First-principles data

When an O atom (bonded to 2 In and 1 Zn at 1.95 to 2.13 Å) in amorphous In-Zn oxide (In:Zn = 1:2) (defect-free, quenched sample 4) is calculated with r2SCAN (remark: such values missed their lab check; a learned potential made the glass), the electric quadrupole coupling constant C_Q of the O-17 nucleus is 3.03 MHz and the EFG asymmetry parameter η is 0.86.

We ran RPBE ΔSCF on r2SCAN+rVV10 geometries on a C atom (bonded to 3 H and Si; one of 2 alike) of intact adsorbed SiMe2Cl2 on bare (100) face of TiN (coverage 0.86 per nm²) (remark: not checked against measurements; partly dissociated, with a bond stretched by over 18%; at best metastable, as a reacted form is lower) and found that its core-level C 1s binding-energy shift (relative to C bonded to 3 H and Si in gaseous SiMe2Cl2, after adding the adsorbate-free surface's work function) is -2.84 eV.

When Mn at the Σ5 (001) twist grain boundary in fcc Cu (substituting for Cu, 1.56 solute atoms per nm²) is calculated with PBEsol + Landauer transport (remark: the same calculation in r2SCAN missed its lab check on pure metals' clean boundaries; what a magnetic solute adds depends strongly on the functional; may not be converged), the specific resistance of the spin-up channel is 0.325 fΩ m² and the spin-down specific resistance is 0.562 fΩ m².

We ran PBEsol ΔSCF on r2SCAN+rVV10 geometries on a C atom (bonded to H and 2 C; one of 5 alike) of intact adsorbed SiPh(OMe)3 on a-Al2O3 with OH coverage of 7.2 nm⁻² (coverage 0.45 per nm²) (remark: its lab check passed, but had no case like this; one small patch, and a learned potential made the glass; the surface is metastable, as it has a lower form) and found that its C 1s binding energy (referenced to the vacuum level of the adsorbate-free surface, calibrated to one measured line) is 290.25 eV.

We ran HSE06 on r2SCAN geometries on an O atom (bonded to 1 Ga and 2 Zn at 1.81 to 1.97 Å) (the higher in coupling of 2 such) in amorphous In-Ga-Zn-O (In:Ga:Zn = 1:3:6) (defect-free, quenched sample 8) (remark: such values missed their lab check; a learned potential made the glass) and found that its electric quadrupole coupling constant C_Q of the O-17 nucleus is 4.77 MHz.

When a freestanding ZrO2 membrane with (001) faces and 6 cation layers, derived from the polar oIII polymorph (Pca2_1) (polar axis c, 1×2 cell, with 2 × (OH⁻ added on the positive face and H⁺ added on the negative face), doped with 2 Y for Zr and 1 O vacancy per 53 Å² cell, dopants in the middle layers) is calculated with LDA on r2SCAN+rVV10 geometries (remark: not checked against measurements; the doped film is only metastable; includes a rearrangement of a face; sensitive to the arrangement of H; its sign can depend on which middle layer the dopants took), the change in the vacuum level difference across the slab relative to the undoped slab (positively polarised face minus negatively polarised face) is -1.33 eV.

When the reaction Si-O + H2S → Si-SH + H-O of one molecule with one Si-O bond in amorphous silicon oxycarbide with 9% C and no H (modelled as Si42C10O64) (at one 1.66 Å bond picked as typical, with the attacked Si bonded to 3 O and 1 C, and the leaving O to 2 Si at an angle of 129° to the bond) is calculated with PBE0-D3(BJ) on r2SCAN+rVV10 geometries (remark: the same calculation in r2SCAN+rVV10 missed its lab check on reaction energies; the glass is a bond-switching model; other bonds change too), the ΔrE relative to the infinitely separated molecule and glass, negative if exoergic is 1.62 eV.

When F-43m InSb containing 4.5×10²⁰ cm⁻³ of C_In defects (3.12% of In sites) (periodic array of neutral dopants, at the undoped r2SCAN+rVV10 lattice, no spin-orbit coupling) is calculated with r2SCAN (remark: not checked against measurements; its carriers are neither clearly free nor bound; the conduction band edge is ill-defined), the ΔE of the lowest split CBM level (doped minus undoped) is -0.591 eV, the unfolded spectral weight of the lowest component of the split conduction band minimum is 51 %, the doping-induced shift of the second-lowest level of the split conduction band edge is 0.380 eV and the spectral weight of the second-lowest level formed by splitting of the conduction band edge Ec is 40 %.

When decohesion between adjacent (11-22) planes in AlN (aluminum nitride) (P6_3mc, hexagonal) (wurtzite structure, a corrugated cut whose sides interlock by 0.31 Å, with Al outermost on one side and N on the other) is calculated with r2SCAN (remark: this cut was chosen for its relaxed work, and a flat one may break fewer bonds), the tensile stress across the cleavage plane when rigidly opened by 0.15 Å is 28.8 GPa, the tensile stress across the cleavage plane when rigidly opened by 0.3 Å is 46.7 GPa, the tensile stress across the cleavage plane when rigidly opened by 0.45 Å is 56.4 GPa, the tensile stress across the cleavage plane when rigidly opened by 0.6 Å is 60.0 GPa, the tensile stress across the cleavage plane when rigidly opened by 0.64 Å is 60.2 GPa and the tensile stress across the cleavage plane when rigidly opened by 0.8 Å is 58.4 GPa.

When a N dopant on an O site next to an Y dopant on a Zr site in monoclinic zirconia (charge +3, spin 1/2, on the O site with 3 Zr at a mean 2.09 Å, about C1 symmetry, nucleus: Zr with 7 O at 2.02 to 2.31 Å and 1 N at 2.62 Å, 2.62 Å from the atom with the most spin) is calculated with r2SCAN on HSE06 geometries (remark: the isotropic part is numerically unsure by about 3 MHz; the isotropic part lacks core polarization; in a test radical the isotropic part was over 25% off the all-electron value), the isotropic hyperfine parameter a for zirconium-91 is -9.72 MHz.

We ran ωB97M-V//ωB97X-D3(BJ) on the post-reaction complex for the gas-phase ligand metathesis In(C2H5)Cl2 + Zn(C2H5)2 → In(C2H5)2Cl + Zn(C2H5)Cl (singlet) (remark: not checked against measurements) and found that its H_rel (298 K, separated reactants as zero) is -147.8 kJ mol⁻¹.

When interstitial S in HfSiO4 (I41/amd) (in the lowest form on its migration path) is calculated with r2SCAN (remark: not checked against measurements), the relaxation volume (charge state +2, electron reservoir at the VBM) is 11.7 Å³ and the relaxation volume of the defect with charge +2, electron chemical potential at the CBM is 19.6 Å³.